Simulation summary

[vdW-DF2] FeN2 (Pnnm), zinc on the iron site (Zn_Fe), 1 in every 8 substituted: density of states within about 0.4 eV of the Fermi energy = 0.945 states/eV per atom